Relaxed structures from a DFT study of Te on As's site at the Ga core of the Frank partial of vacancy type in GaAs (F-43m)

They can include metastable forms and reference structures, such as a clean host or a free molecule. Learned potentials proposed many of the starting structures, and made any amorphous part.

The defect in the dipole's cell (As307Ga308Te, charge +1), relaxed in r2SCAN:
616
Lattice="21.3215 -21.2769 -1.8854 20.0624 21.2769 1.9412 0 0 16.0337" pbc="T T T"
Ga 26.289 -11.049 0.029
As 26.293 -8.587 0.034
Ga 28.548 -7.637 0.014
As 33.073 -7.457 0.03
Ga 7.865 -6.64 0.043
As 28.533 -5.219 0.043
As 7.915 -4.171 0.032
Ga 30.582 -3.896 0.043
Ga 10.278 -3.619 -0.031
Ga 3.355 -2.957 0.031
As 24.051 -2.117 0.05
As 3.498 -0.472 0.043
As 19.108 -18.342 0.091
Ga 21.496 -17.58 0.094
As 21.583 -15.118 0.073
Ga 23.941 -14.342 0.06
Ga 16.949 -14.098 0.078
As 23.969 -11.878 0.05
As 17.001 -11.635 0.071
Ga 19.346 -10.951 0.065
Ga 12.43 -10.402 0.078
As 19.376 -8.501 0.063
As 12.445 -7.948 0.09
Ga 21.696 -7.761 0.054
Ga 14.813 -7.39 0.059
Ga 35.278 -6.263 0.052
As 21.699 -5.314 0.054
As 14.846 -4.959 0.061
Ga 23.996 -4.554 0.056
Ga 17.19 -4.328 0.067
As 35.286 -3.735 0.051
Ga 37.646 -2.85 0.056
As 17.242 -1.91 0.089
Ga 19.552 -1.169 0.07
Ga 12.701 -0.596 0.095
As 37.716 -0.354 0.05
Ga 26.259 -1.18 0.216
Ga 14.953 2.117 0.216
Ga 29.659 -1.692 0.308
As 12.6 1.735 0.87
Ga 9.471 7.563 1.785
As 7.359 6.18 1.938
As 14.091 7.653 1.924
As 9.534 10.023 1.875
As 16.307 11.026 1.95
Ga 11.686 11.328 1.91
Ga 27.459 -14.297 2.035
As 27.473 -11.794 2.04
Ga 29.688 -10.639 2.017
As 29.768 -8.174 2.037
Ga 25.149 -7.78 2.041
Ga 31.904 -6.808 2.047
As 25.146 -5.325 2.047
Ga 27.399 -4.403 2.033
As 31.913 -4.297 2.049
As 4.506 -3.836 2.033
Ga 6.894 -3.167 2.034
As 7.173 -0.654 2.023
As 34.077 -0.301 2.045
Ga 4.814 0.315 2.021
Ga 31.905 1.021 2.046
As 22.982 1.184 2.049
Ga 25.281 1.979 2.047
As 4.969 2.817 2.011
As 32.166 3.495 2.03
Ga 7.376 3.603 2.018
Ga 34.552 4.041 2.027
As 25.297 4.379 2.029
As 18.535 4.525 2.044
Ga 27.646 4.93 2.02
Ga 20.821 5.308 2.027
As 34.655 6.524 2.014
As 27.725 7.362 2.004
As 20.843 7.746 1.993
Ga 30.103 7.867 2.007
Ga 23.157 8.484 1.996
Ga 16.335 8.584 1.962
As 30.124 10.323 1.998
As 23.187 10.926 1.982
Ga 25.526 11.606 1.988
Ga 18.612 11.867 1.964
As 25.563 14.052 1.978
As 18.637 14.322 1.955
Ga 20.978 15.105 1.966
As 21.045 17.564 1.959
As 22.682 -18.408 2.103
Ga 17.944 -17.488 2.095
As 25.118 -15.15 2.067
As 18.065 -15.01 2.081
Ga 20.426 -14.278 2.078
As 20.479 -11.815 2.068
As 13.548 -11.332 2.071
Ga 22.815 -11.05 2.057
Ga 15.9 -10.714 2.074
As 22.839 -8.59 2.054
As 15.922 -8.265 2.075
As 8.959 -7.566 2.055
Ga 18.268 -7.623 2.068
Ga 11.308 -6.963 2.064
As 18.291 -5.187 2.072
As 11.324 -4.48 2.07
Ga 20.602 -4.455 2.064
Ga 13.732 -4.114 2.067
Ga 34.07 -2.932 2.051
As 20.67 -2.018 2.07
As 27.723 -1.966 2.057
As 13.705 -1.72 2.075
Ga 22.965 -1.242 2.067
Ga 16.08 -1.075 2.082
Ga 38.957 0.456 2.053
As 16.254 1.316 2.092
Ga 18.518 2.097 2.063
Ga 13.992 5.259 2.127
As 11.569 4.743 2.539
As 12.743 1.496 3.386
As 10.848 6.882 3.662
Ga 12.896 8.277 3.905
As 12.891 10.711 3.923
As 15.15 14.249 3.944
As 17.505 17.599 3.949
As 19.972 20.876 3.949
Ga 26.275 -11.048 4.046
As 26.284 -8.585 4.048
As 12.448 -7.935 4.045
Ga 28.517 -7.594 4.029
As 33.084 -7.478 4.049
As 28.503 -5.191 4.037
Ga 30.561 -3.896 4.034
Ga 3.356 -2.96 4.029
As 3.503 -0.477 4.001
Ga 1.166 0.396 3.996
As 30.545 0.515 4.045
Ga 35.371 0.522 4.04
As 26.404 1.167 4.048
Ga 15.037 2.111 4.027
As 8.554 2.611 4.046
As 35.623 3.052 4.034
Ga 3.751 3.648 3.997
As 28.74 4.127 4.044
As 21.911 4.458 4.039
Ga 31.127 4.496 4.042
Ga 24.214 5.206 4.048
Ga 17.428 5.349 4.045
As 31.213 6.949 4.019
Ga 33.578 7.487 4.02
As 24.269 7.631 4.003
As 17.437 7.781 3.986
Ga 26.611 8.279 3.987
Ga 19.732 8.589 3.998
As 26.642 10.712 3.986
As 19.748 11.036 3.975
Ga 29.016 11.253 3.999
Ga 15.131 11.77 3.952
Ga 22.074 11.799 3.983
As 22.12 14.255 3.972
Ga 24.474 14.969 3.983
Ga 17.469 15.13 3.957
Ga 19.875 18.4 3.958
As 19.111 -18.342 4.102
Ga 21.498 -17.584 4.107
As 21.582 -15.12 4.085
Ga 23.938 -14.345 4.075
Ga 16.949 -14.103 4.083
As 23.961 -11.879 4.064
As 17.003 -11.638 4.075
Ga 19.349 -10.95 4.073
Ga 12.437 -10.388 4.06
As 19.381 -8.499 4.07
Ga 21.703 -7.757 4.061
Ga 14.812 -7.369 4.085
Ga 7.858 -6.636 4.059
Ga 35.281 -6.265 4.059
As 21.711 -5.31 4.062
As 14.837 -4.933 4.094
Ga 24.009 -4.545 4.054
Ga 17.186 -4.324 4.078
As 7.9 -4.164 4.064
As 35.286 -3.736 4.053
Ga 37.645 -2.848 4.065
As 24.11 -2.11 4.054
As 17.239 -1.905 4.069
Ga 29.583 -1.69 4.104
Ga 19.547 -1.161 4.064
Ga 26.367 -1.208 4.076
Ga 12.705 -0.788 4.135
As 37.716 -0.352 4.055
Ga 8.246 0.109 4.148
As 19.557 1.268 4.093
Ga 21.853 2.026 4.054
As 15.169 4.503 4.086
Ga 10.267 -3.643 4.177
Ga 11.027 3.088 4.253
As 10.35 -1.224 4.817
Ga 28.62 1.841 4.802
Ga 9.559 7.318 5.787
As 9.601 9.868 5.834
As 7.348 6.142 5.901
As 13.993 7.522 5.938
Ga 11.688 11.299 5.928
Ga 27.493 -14.318 6.048
As 27.489 -11.809 6.036
Ga 29.716 -10.677 5.957
As 29.777 -8.195 6.005
Ga 31.893 -6.791 6.038
Ga 27.41 -4.393 6.046
As 31.894 -4.271 6.046
As 4.469 -3.851 6.042
As 27.752 -1.958 6.046
As 34.132 -0.328 6.05
Ga 4.666 0.336 6.031
Ga 31.951 0.897 6.041
Ga 25.219 1.927 6.04
As 4.952 2.818 6
As 32.161 3.429 6.031
Ga 7.376 3.595 6.019
Ga 34.537 4.032 6.035
As 25.342 4.352 6.029
Ga 27.672 5.071 6.026
Ga 20.802 5.299 6.042
As 34.653 6.517 6.027
As 27.711 7.465 6.013
As 20.855 7.739 5.999
Ga 30.106 7.894 6.016
Ga 16.248 8.515 5.98
Ga 23.165 8.49 6.004
As 30.132 10.343 6.008
As 23.187 10.928 5.99
As 16.283 10.979 5.962
Ga 25.532 11.586 5.997
Ga 18.592 11.844 5.975
As 25.562 14.039 5.991
As 18.628 14.306 5.964
Ga 20.971 15.096 5.973
As 21.044 17.558 5.963
As 22.693 -18.407 6.115
Ga 17.942 -17.486 6.102
As 25.136 -15.151 6.076
As 18.062 -15.007 6.09
Ga 20.422 -14.277 6.087
As 20.478 -11.813 6.078
As 13.538 -11.311 6.078
Ga 22.812 -11.046 6.067
Ga 15.899 -10.727 6.079
As 22.84 -8.586 6.065
As 15.925 -8.283 6.077
Ga 25.148 -7.769 6.052
As 8.972 -7.572 6.062
Ga 18.268 -7.627 6.075
Ga 11.357 -7.092 6.078
As 25.152 -5.315 6.054
As 18.29 -5.192 6.077
As 11.409 -4.665 6.084
Ga 20.6 -4.458 6.066
Ga 13.743 -4.012 6.101
Ga 6.836 -3.168 6.065
Ga 34.077 -2.943 6.055
As 20.661 -2.024 6.068
As 13.851 -1.568 6.143
Ga 22.97 -1.253 6.055
Ga 16.197 -1.032 6.088
As 6.923 -0.639 6.084
Ga 38.967 0.454 6.06
As 22.944 1.173 6.051
As 16.052 1.37 6.133
Ga 18.382 2.114 6.08
As 18.504 4.539 6.07
Ga 13.898 5.074 6.073
As 12.108 3.433 6.386
As 10.38 -1.189 7.343
Ga 28.62 1.843 7.272
As 10.707 6.857 7.843
Ga 12.831 8.193 7.937
As 12.879 10.655 7.935
Ga 26.288 -11.048 8.045
As 26.293 -8.588 8.049
Ga 28.541 -7.627 8.023
As 33.078 -7.465 8.043
As 28.516 -5.213 8.04
As 7.915 -4.171 8.049
Ga 10.278 -3.619 7.986
Ga 3.355 -2.957 8.048
Ga 29.585 -1.691 7.974
Ga 26.364 -1.203 8.009
Ga 8.332 0.205 7.964
Ga 1.164 0.398 8.036
As 30.544 0.515 8.034
As 26.405 1.172 8.033
As 8.586 2.818 8.046
As 35.623 3.05 8.038
Ga 3.77 3.649 8.006
As 28.739 4.134 8.013
As 21.919 4.456 8.039
Ga 31.128 4.497 8.016
Ga 24.219 5.204 8.011
As 31.213 6.95 8.018
Ga 33.575 7.502 8.024
As 24.267 7.63 8.012
As 17.445 7.781 7.982
Ga 26.609 8.276 8.035
Ga 19.738 8.586 7.992
As 26.638 10.708 8.014
As 19.748 11.033 7.981
Ga 29.01 11.25 8.012
Ga 15.113 11.754 7.957
Ga 22.072 11.795 7.991
As 15.146 14.242 7.952
As 22.111 14.248 7.981
Ga 24.461 14.958 7.988
Ga 17.467 15.127 7.964
As 17.509 17.599 7.956
Ga 19.883 18.402 7.965
As 19.998 20.88 7.957
As 19.108 -18.341 8.108
Ga 21.496 -17.58 8.111
As 21.584 -15.117 8.09
Ga 23.941 -14.341 8.077
Ga 16.95 -14.097 8.094
As 23.969 -11.877 8.067
As 17.002 -11.633 8.087
Ga 19.348 -10.948 8.082
Ga 12.43 -10.402 8.095
As 19.379 -8.498 8.079
As 12.445 -7.948 8.107
Ga 21.7 -7.755 8.069
Ga 14.813 -7.39 8.076
Ga 7.865 -6.64 8.061
Ga 35.279 -6.263 8.067
As 21.708 -5.308 8.069
As 14.846 -4.959 8.078
Ga 24.006 -4.543 8.053
Ga 17.189 -4.328 8.083
Ga 30.563 -3.898 8.059
As 35.286 -3.735 8.063
Ga 37.646 -2.849 8.071
As 24.108 -2.108 8.054
As 17.239 -1.91 8.103
Ga 19.547 -1.168 8.078
Ga 12.699 -0.597 8.112
As 3.498 -0.472 8.06
As 37.717 -0.353 8.065
Ga 35.372 0.52 8.059
As 19.563 1.262 8.051
Ga 21.857 2.024 8.052
As 15.109 4.521 8.118
Ga 17.383 5.352 8.08
Ga 14.953 2.118 8.233
Ga 10.729 4.351 8.164
As 12.6 1.734 8.887
Ga 9.472 7.561 9.801
As 14.092 7.652 9.942
As 9.535 10.021 9.89
Ga 11.688 11.322 9.926
Ga 29.688 -10.639 10.03
As 29.768 -8.174 10.042
Ga 27.399 -4.403 10.037
As 31.913 -4.296 10.048
As 4.505 -3.835 10.05
As 27.722 -1.966 10.021
Ga 22.965 -1.242 10.046
As 7.173 -0.654 10.041
Ga 4.814 0.315 10.038
Ga 31.906 1.021 10.032
Ga 25.281 1.979 10.036
As 4.969 2.817 10.027
As 32.166 3.496 10.031
Ga 7.376 3.602 10.035
Ga 34.553 4.041 10.039
As 25.297 4.378 10.035
Ga 27.646 4.93 10.038
Ga 20.821 5.308 10.042
As 7.359 6.179 9.955
As 34.655 6.525 10.03
As 27.725 7.362 10.024
As 20.843 7.746 10.01
Ga 30.103 7.867 10.026
Ga 23.157 8.484 10.015
Ga 16.336 8.583 9.98
As 30.124 10.323 10.017
As 23.186 10.926 10
As 16.307 11.025 9.967
Ga 25.526 11.606 10.007
Ga 18.613 11.866 9.982
As 25.562 14.052 9.996
As 18.638 14.322 9.973
Ga 20.978 15.105 9.984
As 21.046 17.564 9.976
As 22.681 -18.408 10.12
Ga 17.942 -17.489 10.111
As 25.118 -15.151 10.084
As 18.063 -15.011 10.098
Ga 20.425 -14.279 10.095
Ga 27.459 -14.297 10.051
As 20.478 -11.815 10.085
As 27.473 -11.794 10.056
As 13.545 -11.337 10.088
Ga 22.814 -11.05 10.073
Ga 15.898 -10.718 10.091
As 22.839 -8.591 10.07
As 15.92 -8.267 10.091
Ga 25.149 -7.78 10.055
As 8.958 -7.567 10.072
Ga 18.266 -7.625 10.084
Ga 11.307 -6.964 10.081
Ga 31.904 -6.808 10.051
As 25.146 -5.325 10.053
As 18.291 -5.188 10.087
As 11.323 -4.481 10.087
Ga 20.602 -4.456 10.073
Ga 13.731 -4.115 10.083
Ga 6.894 -3.167 10.052
Ga 34.07 -2.932 10.061
As 20.67 -2.018 10.07
As 13.705 -1.721 10.092
Ga 16.08 -1.075 10.097
As 34.077 -0.301 10.054
Ga 38.957 0.456 10.068
As 22.982 1.184 10.057
As 16.254 1.315 10.108
Ga 18.518 2.097 10.077
As 18.535 4.525 10.06
Ga 13.992 5.259 10.145
As 11.569 4.743 10.557
As 12.744 1.496 11.403
As 10.848 6.882 11.679
Ga 29.658 -1.69 11.767
Ga 26.261 -1.186 11.87
Ga 12.896 8.277 11.923
As 12.891 10.711 11.941
Ga 28.523 -7.603 12.038
As 28.52 -5.195 12.035
Ga 30.581 -3.891 12.05
Ga 3.355 -2.96 12.046
As 3.503 -0.476 12.018
Ga 1.165 0.396 12.013
As 30.557 0.517 12.032
Ga 35.37 0.522 12.05
As 26.389 1.175 12.049
Ga 15.039 2.11 12.044
As 35.62 3.051 12.048
Ga 3.75 3.648 12.013
As 31.21 6.934 12.036
Ga 33.574 7.481 12.037
As 24.27 7.625 12.02
As 17.437 7.78 12.004
Ga 26.61 8.277 12.006
Ga 19.733 8.588 12.015
As 26.641 10.71 12.004
As 19.748 11.036 11.993
Ga 29.015 11.251 12.018
Ga 15.131 11.77 11.969
Ga 22.074 11.799 12.001
As 15.15 14.249 11.96
As 22.12 14.254 11.99
Ga 24.474 14.969 12.001
Ga 17.469 15.13 11.974
As 17.505 17.599 11.965
Ga 19.875 18.4 11.975
As 19.972 20.876 11.966
As 19.109 -18.343 12.119
Ga 21.497 -17.584 12.124
As 21.582 -15.121 12.102
Ga 23.938 -14.346 12.091
Ga 16.943 -14.109 12.1
As 23.961 -11.88 12.08
As 16.998 -11.644 12.092
Ga 19.344 -10.955 12.089
Ga 26.276 -11.049 12.061
Ga 12.435 -10.392 12.077
As 26.285 -8.585 12.062
As 19.376 -8.504 12.086
As 12.447 -7.938 12.062
Ga 21.697 -7.764 12.075
As 33.078 -7.47 12.062
Ga 14.811 -7.371 12.101
Ga 7.858 -6.636 12.076
Ga 35.28 -6.265 12.074
As 21.702 -5.316 12.077
As 14.837 -4.934 12.111
Ga 23.999 -4.557 12.051
Ga 17.186 -4.325 12.093
As 7.9 -4.164 12.08
As 35.285 -3.736 12.066
Ga 37.645 -2.848 12.08
As 24.052 -2.12 12.059
As 17.242 -1.907 12.083
Ga 19.551 -1.163 12.071
As 37.715 -0.352 12.07
As 19.556 1.266 12.107
Ga 21.851 2.026 12.062
As 8.555 2.611 12.063
As 28.735 4.109 12.061
As 15.17 4.503 12.104
As 21.911 4.457 12.053
Ga 31.124 4.476 12.056
Ga 24.216 5.197 12.061
Ga 17.429 5.348 12.063
Ga 10.268 -3.643 12.194
Ga 12.707 -0.789 12.152
Ga 8.247 0.109 12.165
Ga 11.028 3.088 12.269
As 10.352 -1.225 12.833
Ga 28.617 1.815 12.813
Ga 9.559 7.319 13.804
As 9.6 9.871 13.85
As 7.348 6.143 13.918
Ga 11.686 11.306 13.944
Ga 29.717 -10.678 13.974
As 29.778 -8.194 14.021
Ga 4.666 0.336 14.048
As 4.953 2.819 14.017
As 32.152 3.398 14.048
Ga 7.376 3.595 14.035
As 25.342 4.341 14.046
Ga 27.672 5.059 14.042
As 34.646 6.506 14.043
As 13.992 7.523 13.956
As 27.71 7.455 14.029
As 20.856 7.737 14.016
Ga 30.106 7.883 14.033
Ga 16.248 8.515 13.998
Ga 23.166 8.485 14.021
As 30.131 10.335 14.025
As 23.187 10.925 14.007
As 16.282 10.979 13.979
Ga 25.532 11.586 14.014
Ga 18.591 11.844 13.992
As 25.562 14.038 14.008
As 18.627 14.307 13.981
Ga 20.97 15.097 13.99
As 21.044 17.559 13.98
As 22.693 -18.407 14.132
Ga 17.939 -17.489 14.119
As 25.136 -15.151 14.092
As 18.059 -15.01 14.107
Ga 20.42 -14.28 14.103
Ga 27.493 -14.318 14.065
As 20.474 -11.817 14.094
As 27.489 -11.809 14.053
As 13.535 -11.317 14.095
Ga 22.808 -11.054 14.084
Ga 15.896 -10.731 14.096
As 22.83 -8.595 14.081
As 15.922 -8.286 14.093
Ga 25.138 -7.789 14.069
As 8.972 -7.574 14.078
Ga 18.265 -7.63 14.092
Ga 11.357 -7.092 14.094
Ga 31.892 -6.783 14.055
As 25.114 -5.333 14.071
As 18.287 -5.195 14.094
As 11.41 -4.665 14.101
Ga 20.598 -4.461 14.082
Ga 27.399 -4.543 14.063
As 31.896 -4.257 14.063
Ga 13.744 -4.012 14.118
As 4.469 -3.85 14.059
Ga 6.836 -3.168 14.081
Ga 34.087 -2.943 14.072
As 20.65 -2.027 14.084
Te 27.759 -1.899 14.064
Ga 22.951 -1.243 14.072
Ga 16.202 -1.033 14.105
As 6.924 -0.639 14.101
As 34.143 -0.337 14.066
Ga 38.965 0.454 14.077
Ga 31.95 0.85 14.057
As 22.933 1.176 14.068
Ga 25.209 1.914 14.057
Ga 18.384 2.112 14.097
Ga 34.527 4.018 14.052
As 18.506 4.537 14.087
Ga 13.899 5.075 14.09
Ga 20.804 5.296 14.059
As 13.854 -1.568 14.16
As 16.054 1.369 14.151
As 12.108 3.435 14.402
Ga 28.617 1.817 15.295
As 10.382 -1.189 15.359
As 10.706 6.858 15.86
Ga 8.333 0.205 15.981
Ga 3.77 3.649 16.022
As 28.735 4.115 16.029
Ga 31.125 4.477 16.035
Ga 24.222 5.196 16.031
As 31.21 6.936 16.035
Ga 33.571 7.495 16.041
As 24.268 7.624 16.029
As 17.445 7.78 15.999
Ga 12.829 8.197 15.953
Ga 26.608 8.274 16.049
Ga 19.739 8.586 16.009
As 12.876 10.66 15.952
As 26.638 10.706 16.029
As 19.748 11.032 15.998
Ga 29.01 11.248 16.027
Ga 15.111 11.756 15.974
Ga 22.072 11.794 16.007
As 15.144 14.243 15.969
As 22.111 14.248 15.998
Ga 24.46 14.958 16.005
Ga 17.465 15.128 15.981
As 17.507 17.6 15.973
Ga 19.881 18.403 15.982
As 19.996 20.88 15.974
Ga 1.163 0.398 16.053
As 30.555 0.517 16.081
Ga 35.371 0.519 16.083
As 26.39 1.18 16.065
As 19.563 1.26 16.071
Ga 21.855 2.024 16.078
As 8.586 2.818 16.063
As 35.619 3.047 16.057
As 15.11 4.52 16.134
As 21.919 4.455 16.058
Ga 17.384 5.351 16.097
Ga 10.729 4.351 16.181
